First-principles data

r2SCAN run on bismuth platinum selenide BiPtSe [P2_13, cubic], Bi_Pt + Pt_Bi antisite pair, charge: 0 (remark: ends as another defect, in which an exchanged atom lies far from the site that it was given) finished: energy to exchange two nearby atoms = 3.27 eV
r2SCAN+rVV10 run on CuIn2PSe2 [I-4m2], (116) surface, ending in Se over CuIn2P, from the bulk band edges finished: electron affinity = 4.80 eV
r2SCAN+rVV10 run on bismuth tin selenide Bi2SnSe4 [R-3m, rhombohedral] finished: exfoliation energy = 18.8 meV/Å², exfoliation energy = 40 meV/atom, layer ionisation energy = 5.76 eV
PBE0 run on monoclinic Ga2O3, F(O)-Si(Ga) (remark: F_O–Si_Ga(0) has rearranged away from the named sites; at or just beyond a band edge in HSE06) finished: transition level above valence band (+2/0) = 4.72 eV, transition level below conduction band (+2/0) = 0.18 eV
r2SCAN+rVV10 with HSE06 band edges run on Cu2MoS4 [P-42m], interstitial Cu, in the growth that favours it most finished: formation energy with Fermi level at valence band top (charge +1) = -0.33 eV, formation energy with Fermi level at valence band top (charge 0) = 0.31 eV, formation energy with Fermi level at valence band top (charge -1) = 2.43 eV
r2SCAN+rVV10 with HSE06 band edges run on Cd2ZnTe2Se [Cmc2_1, orthorhombic], point defect Li(Zn), growth conditions most conducive to defect formation finished: formation energy with Fermi level at valence band top (charge 0) = 0.88 eV, formation energy with Fermi level at valence band top (charge -1) = 0.94 eV
r2SCAN run on Y6PtSe2S3(0 0 1) surface [C2/m, monoclinic], Se termination above Y finished: work function = 3.61 eV
HSE06 run on diamond cubic Si [Fd-3m], interstitial C next to interstitial F (remark: at or just beyond a band edge in HSE06) finished: transition level above valence band (+2/0) = -0.06 eV, transition level below conduction band (+2/0) = 1.20 eV